Relaxed structures from a DFT study of interstitial H near the interface of HfO2/SiO2 on Si(110)

They can include metastable forms and reference structures, such as a clean host or a free molecule. Learned potentials proposed many of the starting structures, and made any amorphous part.

A periodic cell (H5Hf34O130Si122, charge -1), relaxed in r2SCAN:
291
Lattice="10.8885 0 0 0 11.549 0 -0.6497 0.8591 35.8661" pbc="T T T"
Si 2.37 5.872 0.169
Si 6.676 7.994 0.25
Si 2.516 9.886 0.247
Si 6.728 3.98 0.326
Si 7.99 6.02 0.255
Si 1.151 7.931 0.313
Si 7.874 10.054 0.336
Si 1.199 0.249 0.547
Si 6.466 0.393 0.518
Si 8.07 2.067 0.502
Si 2.556 2.157 0.454
Si 1.072 3.961 0.526
Si 3.889 5.985 2.076
Si 5.267 7.932 2.174
Si 3.849 9.826 2.224
Si 5.32 4.092 2.255
Si 9.297 6.002 2.259
Si 10.687 7.939 2.273
Si 9.29 9.876 2.267
Si 5.145 0.231 2.394
Si 10.729 0.195 2.436
Si 9.395 2.122 2.408
Si 3.894 2.205 2.366
Si 10.657 4.077 2.434
Si 2.549 6.012 4.11
Si 6.594 0.213 4.243
Si 6.617 4.098 4.214
Si 7.966 6.022 4.199
Si 1.146 7.919 4.205
Si 6.573 7.919 4.155
Si 2.526 9.823 4.201
Si 7.949 9.835 4.209
Si 1.201 0.213 4.298
Si 7.942 2.144 4.252
Si 2.503 2.184 4.264
Si 1.162 4.114 4.301
Si 5.243 4.091 6.126
Si 3.87 6.01 6.093
Si 9.31 6.019 6.137
Si 5.237 7.925 6.095
Si 10.689 7.928 6.144
Si 3.886 9.846 6.139
Si 9.307 9.843 6.146
Si 5.236 0.229 6.157
Si 10.675 0.222 6.159
Si 3.886 2.166 6.163
Si 9.315 2.155 6.179
Si 10.67 4.093 6.213
Si 1.162 0.231 8.042
Si 7.939 6.02 8.049
Si 6.56 7.93 8.034
Si 6.583 0.237 8.084
Si 2.519 2.159 8.083
Si 7.959 2.161 8.121
Si 1.151 4.079 8.136
Si 6.589 4.082 8.059
Si 2.507 5.999 8.051
Si 1.174 7.944 8.056
Si 7.937 9.847 8.082
Si 2.528 9.866 8.08
Si 9.37 6.041 9.914
Si 5.159 7.919 9.933
Si 10.683 11.773 9.924
Si 3.828 2.164 10.045
Si 9.357 2.155 10.041
Si 5.218 4.076 9.975
Si 3.834 5.971 10.01
Si -0.181 7.965 9.972
Si 9.312 9.866 10.002
Si 5.217 11.786 10.004
Si 10.676 4.107 10.073
Si 3.838 9.872 10.065
Si 6.611 7.911 11.744
Si 6.768 4.086 11.751
Si 8.017 6.045 11.789
Si 2.328 2.191 11.905
Si 1.212 7.912 11.874
Si 7.953 9.822 11.942
Si 1.02 11.773 11.878
Si 6.629 11.803 11.876
Si 8.008 2.135 11.978
Si 2.502 5.983 11.993
Si 2.468 9.906 12.036
Si 0.995 4.104 12.123
Si 5.338 4.188 13.514
Si 5.128 0.505 13.638
Si 3.814 2.42 13.65
Si 5.335 8.086 13.671
Si 10.527 11.713 13.726
Si 9.232 6.016 13.787
Si 4.04 6.095 13.807
Si -0.113 7.792 13.766
Si 9.425 9.687 13.793
Si 4.058 10.007 13.835
Si 9.126 1.935 14.057
Si 10.392 4.001 14.109
H 1.617 0.498 14.264
O 2.37 0.427 14.923
H 5.86 0.751 14.885
H 8.256 6.232 14.894
O 6.367 8.348 14.932
O 3.305 2.939 15.17
O 5.666 4.076 15.184
O 0.831 7.734 15.158
O 3.538 5.612 15.343
O 8.774 9.333 15.289
O 8.191 1.531 15.399
O 3.932 9.75 15.485
O 0.246 4.236 15.605
Si 4.157 4.166 15.861
Si 7.29 9.226 15.913
O 0.75 10.169 16.139
O 6.864 10.784 16.128
Si 1.606 11.54 16.28
Si 1.024 8.617 16.487
Si 7.623 0.598 16.608
O 0.689 1.114 16.948
Si 3.529 9.784 17.024
Si -0.098 4.472 17.148
O 2.494 8.523 17.19
O 7.218 8.458 17.326
O 2.783 11.189 17.348
O 9.439 5.357 17.358
O 6.538 1.406 17.537
O 4.138 4.018 17.459
O -0.056 8.207 17.612
O 8.814 11.682 17.628
O 1.097 5.232 17.949
O 10.479 3.114 17.971
O 4.678 9.719 18.174
Si 0.563 1.89 18.333
Si 8.683 5.755 18.703
O 7.088 5.875 18.651
O 1.991 2.329 18.997
Si 6.544 1.796 19.11
O 9.026 7.34 19.12
Hf 6.88 7.933 19.148
Si 10.516 8.045 19.162
Hf 3.682 3.727 19.339
O 7.353 3.153 19.351
Si 1.285 5.557 19.547
Hf 9.153 11.145 19.471
O -0.033 0.979 19.583
O 4.812 7.807 19.741
Si 4.279 9.38 19.726
O 5.039 2.058 19.76
O 2.865 5.567 19.823
O 0.638 7.017 19.883
O 7.735 9.623 19.866
O 7.281 0.602 19.978
O 10.399 9.451 19.964
O 9.031 4.999 20.096
O 2.777 9.727 20.139
O 0.602 4.403 20.451
O 5.056 4.76 20.543
Hf 7.043 4.542 20.73
O 5.259 10.036 20.831
Hf 1.66 1.453 21.038
O 6.767 6.699 21.029
O 3.024 2.953 21.145
Hf 4.563 6.608 21.469
O 9.083 11.293 21.52
Hf 6.957 10.748 21.605
O 3.223 12.012 21.747
Hf 10.146 4.66 21.915
Hf 4.631 2.099 21.956
O 0.769 11.181 21.975
O 6.438 3.044 22.064
O 9.609 7.419 22.079
O 3.155 7.945 22.067
Hf 2.534 9.983 22.137
Hf 10.045 9.417 22.203
O 8.125 5.003 22.547
O 7.859 9.196 22.589
O 5.694 12.003 22.615
O 9.495 2.858 22.664
O 1.059 2.135 22.81
O 3.428 5.552 22.831
Hf 7.797 7.113 22.803
O 0.99 8.766 22.935
O 0.568 5.534 22.999
O 5.669 7.38 23.129
Hf 10.182 0.861 23.201
Hf 1.826 6.969 23.465
O 3.793 2.862 23.729
Hf 7.634 2.902 23.738
O 3.819 10.026 23.762
O 8.277 0.96 23.879
O 9.838 10.475 23.874
O 6.012 4.674 24.444
Hf 4.046 4.788 24.544
Hf 4.907 8.49 24.614
O 6.326 10.128 24.603
Hf 5.006 11.68 24.564
Hf 1.931 2.275 24.729
O 6.097 1.87 24.786
O 8.377 6.73 24.757
O 3.36 7.136 24.861
O 0.213 1.131 24.998
O 3.157 0.755 25.254
O 2.099 4.256 25.273
O 0.708 6.802 25.37
Hf 8.318 10.541 25.376
O 7.997 3.515 25.644
Hf 7.183 5.447 26.003
O 5.898 7.079 26.002
O 9.764 9.231 26.004
Hf 9.825 7.348 26.127
O 8.891 12.028 26.477
O 3.914 5.404 26.645
O 4.544 9.238 26.591
O 5.303 11.804 26.63
Hf 6.481 2.343 26.727
Hf 1.773 5.665 26.799
O 1.617 2.036 26.879
O 7.4 9.813 27.037
Hf -0.085 12.061 27.038
O 4.422 2.563 27.161
O 8.602 6.14 27.333
Hf 3.28 0.786 27.4
O 6.257 4.274 27.391
Hf 4.48 7.336 27.446
O 1.759 10.832 27.372
O 0.162 4.663 27.564
O 2.465 7.541 27.612
Hf 5.772 10.2 27.909
O -0.11 7.414 27.996
Hf 1.136 9.038 28.26
Hf 4.422 4.17 28.406
O -0.416 1.748 28.476
O 6.807 1.665 28.526
O 2.48 4.543 28.471
O -0.492 10.45 28.463
Hf 1.053 3.035 28.693
O 5.38 8.497 28.93
Hf 9.787 5.668 28.976
O 4.919 6.052 29.015
O 4.319 11.429 29.007
O 2.647 1.819 29.255
O 8.018 11.289 29.613
O 8.263 4.618 29.722
Si 9.485 10.625 29.801
Si 7.305 1.158 29.962
O 0.203 4.326 30.128
O 1.732 8.977 30.078
O 4.693 3.28 30.298
O 9.157 9.15 30.272
Hf 4.109 1.127 30.586
O 8.348 2.184 30.621
O 9.756 6.738 30.645
Hf 5.358 7.206 30.625
O 6.037 0.902 30.923
O -0.518 11.459 30.859
O 7.225 7.497 31.047
Si 8.172 3.736 31.065
Si 8.781 7.891 31.188
O 3.988 8.388 31.358
Si 2.394 8.476 31.488
O 0.414 2.291 31.629
Si 0.052 3.88 31.7
Si 5.186 4.032 31.702
O 4.819 5.58 31.693
O 6.785 3.889 31.872
O 1.79 7.025 31.882
Si -0.255 0.877 32.113
O 9.389 4.074 32.105
O 3.267 11.763 32.106
O 1.096 4.649 32.661
O 9.004 8.368 32.719
O 2 9.486 32.675
O 4.405 3.09 32.794
O 9.251 1.107 32.913
Si 2.26 11.015 33.131
O 0.825 11.747 33.087
Si 1.271 6.196 33.162
O -0.203 6.632 33.631
Si 9.568 7.701 34.06
Si 4.325 3.066 34.428
Si 8.938 1.168 34.492
O 2.249 6.425 34.455
O 2.727 10.96 34.693
O 8.393 6.92 34.849
O 8.111 2.508 34.901
O 2.78 3.083 34.903
O 5.089 4.421 34.916
H 5.127 8.832 34.921
O 8.164 11.346 34.899
O 5.004 1.699 34.987
O 10.247 8.853 34.971
O -0.521 1.293 35.196
H -0.521 4.648 35.25

A periodic cell (H5Hf34O130Si122, net moment 1 μB), relaxed in r2SCAN:
291
Lattice="10.8885 0 0 0 11.549 0 -0.6497 0.8591 35.8661" pbc="T T T"
Si 2.377 5.861 0.165
Si 6.682 7.982 0.248
Si 2.524 9.875 0.245
Si 6.736 3.969 0.328
Si 7.997 6.009 0.252
Si 1.16 7.92 0.312
Si 7.878 10.042 0.331
Si 6.472 0.382 0.516
Si 2.561 2.145 0.452
Si 8.077 2.055 0.503
Si 1.078 3.949 0.523
Si 1.207 0.235 0.552
Si 3.897 5.973 2.075
Si 5.275 7.918 2.174
Si 3.858 9.813 2.223
Si 5.328 4.079 2.256
Si 9.307 5.989 2.256
Si 10.696 7.926 2.273
Si 9.3 9.862 2.263
Si 5.152 0.218 2.394
Si 10.738 0.181 2.444
Si 9.406 2.108 2.409
Si 3.902 2.192 2.365
Si 10.666 4.065 2.432
Si 2.56 5.998 4.109
Si 6.605 0.199 4.239
Si 6.628 4.084 4.214
Si 7.976 6.008 4.196
Si 1.156 7.904 4.204
Si 6.583 7.905 4.153
Si 2.536 9.808 4.2
Si 7.959 9.821 4.204
Si 1.213 0.199 4.306
Si 7.952 2.13 4.25
Si 2.512 2.171 4.262
Si 1.173 4.101 4.298
Si 5.254 4.076 6.125
Si 3.881 5.994 6.091
Si 9.321 6.004 6.132
Si 5.247 7.909 6.092
Si 10.702 7.911 6.142
Si 3.9 9.83 6.134
Si 9.319 9.826 6.141
Si 5.247 0.215 6.151
Si 10.683 0.207 6.165
Si 9.326 2.142 6.177
Si 3.898 2.151 6.158
Si 10.681 4.08 6.209
Si 1.179 0.211 8.045
Si 7.951 6.003 8.042
Si 6.571 7.911 8.03
Si 6.593 0.22 8.076
Si 2.53 2.146 8.078
Si 7.968 2.145 8.114
Si 1.163 4.065 8.131
Si 6.601 4.067 8.057
Si 2.525 5.98 8.052
Si 1.188 7.925 8.054
Si 2.543 9.845 8.075
Si 7.945 9.83 8.071
Si 9.378 6.025 9.908
Si 5.171 7.895 9.93
Si 10.679 11.755 9.917
Si 3.846 2.148 10.032
Si 9.37 2.146 10.034
Si 5.244 4.052 9.982
Si 3.848 5.945 10.017
Si -0.17 7.944 9.967
Si 9.319 9.84 9.992
Si 5.229 11.768 9.996
Si 10.688 4.096 10.068
Si 3.856 9.85 10.056
Si 6.789 4.064 11.768
Si 8.031 6.024 11.785
Si 6.606 7.877 11.753
Si 1.095 11.756 11.835
Si 2.359 2.204 11.899
Si 1.211 7.888 11.875
Si 7.935 9.796 11.914
Si 6.633 11.79 11.873
Si 8.038 2.105 11.979
Si 2.513 5.965 12
Si 2.493 9.863 12.03
Si 0.997 4.092 12.121
Si 5.359 4.183 13.528
Si 10.36 11.654 13.495
Si 5.136 0.496 13.634
Si 3.837 2.418 13.652
Si 5.338 8.066 13.685
Si 9.221 5.979 13.795
Si 4.043 6.079 13.818
Si -0.112 7.74 13.77
Si 9.374 9.586 13.787
Si 4.073 9.994 13.822
Si 9.129 1.948 14.113
Si 10.421 3.995 14.132
H 1.54 0.65 14.164
O 2.202 0.526 14.869
H 5.868 0.74 14.88
H 8.247 6.204 14.9
O 6.352 8.34 14.951
O 3.326 2.924 15.17
O 5.679 4.069 15.193
O 0.799 7.731 15.174
O 3.543 5.593 15.346
O 8.754 9.308 15.294
O 8.197 1.523 15.424
O 3.889 9.796 15.464
O 0.264 4.239 15.616
Si 4.169 4.152 15.877
Si 7.269 9.219 15.941
O 0.711 10.212 16.016
O 6.857 10.785 16.115
Si 1.544 11.584 16.26
Si 0.971 8.674 16.468
Si 7.611 0.586 16.637
O 0.603 1.121 16.945
Si 3.493 9.834 17.009
Si -0.087 4.495 17.164
O 2.436 8.597 17.173
O 2.747 11.252 17.283
O 9.457 5.391 17.354
O 7.197 8.469 17.351
O 6.522 1.398 17.546
O 4.141 4.005 17.466
O -0.11 8.322 17.603
O 8.807 11.665 17.633
O 1.119 5.253 17.941
O 10.471 3.142 17.98
O 4.63 9.773 18.157
Si 0.535 1.902 18.345
O 7.094 5.887 18.638
Si 8.686 5.768 18.703
O 1.974 2.323 18.985
Si 6.528 1.8 19.123
O 9.033 7.35 19.125
Hf 6.88 7.931 19.187
Si 10.506 8.085 19.159
O 7.342 3.156 19.343
Hf 3.674 3.736 19.357
Si 1.298 5.597 19.541
Hf 9.134 11.152 19.497
O -0.059 0.991 19.588
O 4.81 7.84 19.727
Si 4.271 9.413 19.72
O 5.024 2.065 19.762
O 2.877 5.596 19.82
O 0.665 7.07 19.834
O 7.733 9.627 19.879
O 7.268 0.607 19.987
O 10.391 9.475 19.983
O 9.026 4.999 20.088
O 2.77 9.757 20.139
O 0.602 4.456 20.442
O 5.053 4.768 20.536
Hf 7.039 4.544 20.729
O 5.26 10.065 20.816
Hf 1.651 1.447 21.048
O 6.762 6.705 21.022
O 3.01 2.958 21.141
Hf 4.547 6.621 21.464
O 9.068 11.303 21.534
Hf 6.948 10.758 21.631
O 3.216 12.02 21.762
Hf 10.141 4.676 21.917
Hf 4.619 2.111 21.975
O 0.761 11.188 21.978
O 6.43 3.051 22.06
O 9.605 7.418 22.076
O 3.139 7.954 22.051
Hf 2.528 9.989 22.147
Hf 10.039 9.422 22.218
O 8.119 5.012 22.54
O 7.857 9.196 22.592
O 5.684 12.016 22.622
O 9.491 2.873 22.663
O 1.055 2.144 22.81
O 3.428 5.562 22.824
Hf 7.792 7.115 22.811
O 0.984 8.772 22.945
O 0.567 5.537 23.005
O 5.662 7.393 23.119
Hf 10.175 0.875 23.214
Hf 1.822 6.974 23.472
O 3.787 2.879 23.728
Hf 7.626 2.914 23.742
O 3.817 10.026 23.765
O 8.27 0.975 23.88
O 9.832 10.486 23.882
O 6.013 4.683 24.443
Hf 4.046 4.812 24.551
Hf 4.915 8.495 24.622
O 6.329 10.135 24.598
Hf 5.003 11.686 24.575
Hf 1.93 2.289 24.737
O 6.088 1.88 24.789
O 8.378 6.734 24.757
O 3.368 7.133 24.852
O 0.211 1.146 25.003
O 3.156 0.766 25.256
O 2.102 4.269 25.277
O 0.714 6.811 25.37
Hf 8.316 10.543 25.392
O 7.996 3.522 25.644
Hf 7.185 5.45 26.011
O 5.899 7.084 26.001
O 9.764 9.233 26.007
Hf 9.828 7.35 26.131
O 8.892 12.034 26.482
O 4.549 9.243 26.595
O 5.305 11.808 26.634
Hf 6.48 2.346 26.733
O 3.916 5.413 26.651
Hf 1.773 5.674 26.811
O 1.618 2.043 26.882
O 7.398 9.814 27.044
Hf -0.083 12.066 27.045
O 4.424 2.568 27.167
O 8.604 6.146 27.336
Hf 3.281 0.793 27.407
O 6.258 4.279 27.395
O 1.761 10.838 27.375
Hf 4.485 7.342 27.455
O 0.163 4.666 27.569
O 2.472 7.549 27.613
Hf 5.772 10.205 27.92
O -0.099 7.412 27.995
Hf 1.14 9.044 28.263
Hf 4.423 4.175 28.412
O 6.812 1.669 28.529
O -0.411 1.75 28.485
O 2.482 4.55 28.477
O -0.489 10.452 28.466
Hf 1.056 3.04 28.698
O 5.382 8.503 28.938
Hf 9.789 5.669 28.981
O 4.923 6.056 29.022
O 4.32 11.434 29.011
O 2.651 1.826 29.258
O 8.024 11.293 29.618
O 8.266 4.621 29.728
Si 9.489 10.627 29.806
Si 7.311 1.162 29.966
O 0.206 4.33 30.133
O 1.737 8.979 30.081
O 4.698 3.284 30.303
O 9.159 9.152 30.277
Hf 4.114 1.132 30.59
O 8.353 2.186 30.628
O 9.762 6.741 30.649
Hf 5.362 7.208 30.634
O 6.04 0.905 30.926
O -0.508 11.455 30.866
Si 8.177 3.738 31.072
O 7.229 7.497 31.055
Si 8.785 7.892 31.191
O 3.993 8.391 31.367
Si 2.399 8.479 31.491
O 0.419 2.291 31.63
Si 0.056 3.88 31.703
Si 5.192 4.035 31.706
O 4.822 5.582 31.703
O 6.79 3.892 31.88
O 1.797 7.026 31.886
Si -0.245 0.877 32.114
O 9.395 4.076 32.112
O 3.275 11.765 32.112
O 1.103 4.646 32.665
O 9.012 8.365 32.724
O 2 9.488 32.679
O 4.412 3.088 32.797
O 9.261 1.106 32.918
Si 2.265 11.015 33.132
O 0.834 11.755 33.098
Si 1.281 6.192 33.162
O -0.189 6.63 33.645
Si 9.575 7.696 34.061
Si 4.331 3.057 34.428
Si 8.941 1.157 34.492
O 2.261 6.415 34.458
O 2.735 10.954 34.696
O 8.116 2.497 34.905
O 2.786 3.072 34.907
O 5.092 4.411 34.926
O 8.402 6.91 34.852
H 5.126 8.818 34.926
O 8.162 11.335 34.895
O 5.009 1.69 34.991
O 10.246 8.847 34.983
O -0.528 1.273 35.218
H -0.521 4.635 35.253

A periodic cell (H5Hf34O130Si122, charge +1), relaxed in r2SCAN:
291
Lattice="10.8885 0 0 0 11.549 0 -0.6497 0.8591 35.8661" pbc="T T T"
Si 2.392 5.852 0.152
Si 8.011 5.997 0.247
Si 6.7 7.971 0.237
Si 2.537 9.865 0.235
Si 6.751 3.959 0.323
Si 1.175 7.91 0.304
Si 7.893 10.032 0.319
Si 2.573 2.135 0.447
Si 1.221 0.226 0.544
Si 6.488 0.372 0.508
Si 8.091 2.047 0.498
Si 1.095 3.941 0.516
Si 3.918 5.962 2.063
Si 9.326 5.978 2.25
Si 5.296 7.907 2.163
Si 3.878 9.801 2.21
Si 5.346 4.069 2.253
Si 10.715 7.913 2.267
Si 9.32 9.85 2.251
Si 5.17 0.207 2.386
Si 10.754 0.169 2.436
Si 9.426 2.098 2.4
Si 3.923 2.182 2.355
Si 10.684 4.055 2.426
Si 2.583 5.987 4.094
Si 6.608 7.893 4.141
Si 6.63 0.187 4.225
Si 7.975 2.12 4.242
Si 2.535 2.16 4.248
Si 6.651 4.072 4.209
Si 7.998 5.996 4.189
Si 1.18 7.891 4.193
Si 2.558 9.795 4.183
Si 7.984 9.808 4.192
Si 1.24 0.188 4.287
Si 1.198 4.09 4.287
Si 5.27 0.203 6.133
Si 10.715 0.197 6.144
Si 3.924 2.14 6.141
Si 5.278 4.065 6.12
Si 3.905 5.981 6.075
Si 9.35 5.99 6.122
Si 5.271 7.893 6.077
Si 10.73 7.895 6.133
Si 3.926 9.815 6.112
Si 9.353 9.815 6.124
Si 9.36 2.132 6.163
Si 10.713 4.071 6.202
Si 1.217 0.198 8.017
Si 6.631 4.056 8.05
Si 2.57 5.97 8.047
Si 7.981 5.989 8.03
Si 1.215 7.905 8.046
Si 6.608 7.899 8.004
Si 2.57 9.823 8.049
Si 7.97 9.816 8.044
Si 6.624 0.209 8.051
Si 2.564 2.135 8.062
Si 7.994 2.136 8.094
Si 1.201 4.054 8.126
Si 9.404 6.01 9.9
Si 5.251 7.902 9.926
Si 10.688 11.727 9.859
Si 3.887 2.144 10.011
Si 9.4 2.122 10.011
Si 5.303 4.036 9.995
Si 3.927 5.951 9.997
Si -0.147 7.93 9.958
Si 3.893 9.827 10.014
Si 9.336 9.821 9.964
Si 5.245 11.749 9.955
Si -0.178 4.085 10.061
Si 1.12 11.741 11.737
Si 6.824 4.035 11.823
Si 8.072 6.002 11.789
Si 6.68 7.879 11.772
Si 6.611 11.738 11.848
Si 8.028 2.039 11.932
Si 2.383 2.166 11.857
Si 1.238 7.891 11.863
Si 8.02 9.819 11.933
Si 2.587 5.996 11.96
Si 2.527 9.855 11.972
Si 1.113 4.119 12.062
Si 5.123 0.421 13.627
Si 3.818 2.335 13.625
Si 5.351 4.093 13.552
Si 5.375 7.989 13.681
Si -0.1 11.662 13.702
Si 4.06 6.006 13.808
Si 9.241 6.116 13.806
Si -0.047 7.831 13.79
Si 4.088 9.903 13.77
Si 9.464 9.688 13.851
Si 9.024 1.594 14.052
Si -0.191 4.365 14.118
H 9.762 3.028 14.272
O 1.22 0.361 14.687
H 5.855 0.679 14.867
H 8.318 6.236 14.965
O 6.371 8.272 14.952
O 3.256 2.787 15.142
O 5.605 3.958 15.221
O 0.841 7.786 15.201
O 3.471 5.477 15.288
O 8.725 9.363 15.289
O 8.126 1.338 15.382
O 3.848 9.671 15.392
O 0.376 4.382 15.655
Si 4.076 4.039 15.868
Si 7.252 9.173 15.958
O 6.748 10.708 16.158
O 0.438 10.143 16.335
Si 1.25 11.538 16.257
Si 0.921 8.618 16.586
Si 7.525 0.49 16.679
Si 3.445 9.906 16.923
O 2.701 11.352 16.923
O 0.475 1.118 17.044
Si -0.06 4.583 17.212
O 2.408 8.681 17.221
O 9.453 5.433 17.351
O 7.211 8.415 17.357
O 6.476 1.375 17.548
O 4.014 3.936 17.451
O 8.746 11.601 17.638
O -0.074 8.045 17.689
O 10.479 3.209 17.967
O 1.122 5.323 18.022
O 4.532 9.925 18.116
Si 0.48 1.947 18.412
O 7.076 5.87 18.639
Si 8.666 5.76 18.715
O 1.941 2.308 19.016
Si 6.491 1.794 19.131
O 8.999 7.327 19.199
Hf 6.86 7.922 19.216
O 7.301 3.155 19.324
Si 10.484 8.026 19.256
Hf 3.654 3.728 19.385
Hf 9.11 11.145 19.521
Si 1.288 5.598 19.64
O -0.148 1.064 19.65
O 4.785 7.909 19.673
Si 4.233 9.483 19.676
O 4.988 2.061 19.766
O 2.871 5.616 19.887
O 7.708 9.626 19.88
O 7.245 0.611 19.989
O 0.623 7.039 20.006
O 10.379 9.472 19.972
O 9.02 4.96 20.077
O 2.734 9.807 20.131
O 0.601 4.403 20.472
O 5.04 4.776 20.507
Hf 7.016 4.542 20.724
O 5.229 10.125 20.771
O 6.718 6.711 21.012
Hf 1.613 1.469 21.089
O 2.993 2.971 21.156
Hf 4.491 6.636 21.433
O 9.028 11.296 21.548
Hf 6.909 10.765 21.64
O 3.18 12.04 21.801
Hf 10.112 4.655 21.931
Hf 4.59 2.118 22.012
O 3.097 7.971 22.023
O 0.725 11.21 21.989
O 6.401 3.058 22.056
O 9.56 7.448 22.091
Hf 10.002 9.437 22.245
Hf 2.498 10.001 22.151
O 8.094 5.025 22.524
O 7.805 9.204 22.598
O 5.657 12.018 22.638
O 9.453 2.872 22.683
O 1.019 2.177 22.834
O 3.407 5.576 22.807
Hf 7.75 7.121 22.821
O 0.531 5.548 22.998
O 0.957 8.79 22.954
O 5.62 7.405 23.102
Hf 10.144 0.887 23.244
Hf 1.789 6.985 23.467
O 3.76 2.9 23.74
Hf 7.585 2.915 23.755
O 3.794 10.024 23.764
O 8.236 0.98 23.895
O 9.799 10.494 23.901
O 5.99 4.69 24.443
Hf 4.023 4.847 24.553
Hf 4.895 8.495 24.628
O 6.303 10.132 24.618
Hf 4.977 11.681 24.593
O 6.051 1.885 24.794
Hf 1.912 2.304 24.76
O 8.35 6.734 24.755
O 3.345 7.128 24.836
O 0.191 1.156 25.018
O 3.135 0.774 25.264
O 2.084 4.287 25.282
O 0.695 6.818 25.363
Hf 8.286 10.542 25.421
O 7.968 3.524 25.649
Hf 7.161 5.451 26.02
O 5.873 7.087 26
O 9.732 9.226 26.013
Hf 9.808 7.346 26.128
O 8.875 12.037 26.494
O 4.528 9.247 26.604
O 5.287 11.815 26.646
Hf 6.452 2.348 26.744
O 3.895 5.425 26.657
Hf 1.749 5.687 26.821
O 1.601 2.053 26.892
O 7.379 9.82 27.073
Hf -0.102 12.072 27.059
O 4.403 2.574 27.177
O 8.584 6.148 27.336
Hf 3.261 0.801 27.42
O 6.235 4.283 27.402
O 1.745 10.845 27.383
Hf 4.47 7.347 27.468
O 0.143 4.665 27.571
O 2.459 7.559 27.611
Hf 5.745 10.209 27.935
O -0.104 7.404 27.985
Hf 1.126 9.048 28.265
Hf 4.4 4.183 28.421
O 6.803 1.671 28.536
O -0.425 1.754 28.5
O 2.461 4.564 28.484
O -0.506 10.451 28.466
Hf 1.04 3.047 28.709
O 5.365 8.506 28.95
Hf 9.773 5.672 28.983
O 4.907 6.061 29.033
O 4.303 11.441 29.021
O 2.642 1.838 29.265
O 8.021 11.301 29.632
O 8.253 4.627 29.736
Si 9.483 10.63 29.813
Si 7.305 1.168 29.973
O 0.194 4.341 30.137
O 1.732 8.98 30.079
O 4.693 3.294 30.306
O 9.155 9.156 30.287
Hf 4.109 1.143 30.598
O 8.346 2.193 30.636
O 9.755 6.744 30.65
Hf 5.354 7.212 30.645
O 6.033 0.913 30.931
O -0.499 11.453 30.865
Si 8.171 3.744 31.08
O 7.222 7.502 31.065
Si 8.778 7.894 31.196
O 3.989 8.4 31.378
Si 2.394 8.482 31.489
O 0.42 2.296 31.621
Si 0.051 3.883 31.704
Si 5.19 4.042 31.709
O 4.814 5.586 31.716
O 6.787 3.899 31.892
O 1.799 7.024 31.88
Si -0.236 0.88 32.108
O 9.392 4.078 32.12
O 3.277 11.763 32.113
O 1.105 4.642 32.666
O 9.012 8.36 32.731
O 1.984 9.488 32.678
O 4.414 3.083 32.796
O 9.269 1.107 32.913
Si 2.265 11.014 33.127
O 0.839 11.765 33.102
Si 1.291 6.188 33.155
O -0.173 6.631 33.654
Si 9.585 7.69 34.061
Si 4.34 3.048 34.423
Si 8.952 1.153 34.484
O 2.278 6.406 34.451
O 2.744 10.946 34.691
O 8.126 2.492 34.901
O 2.796 3.061 34.906
O 5.1 4.401 34.93
O 8.418 6.894 34.854
H 5.138 8.806 34.919
O 8.175 11.329 34.888
O 5.02 1.682 34.99
O 10.248 8.841 34.991
O -0.522 1.27 35.221
H -0.511 4.624 35.254
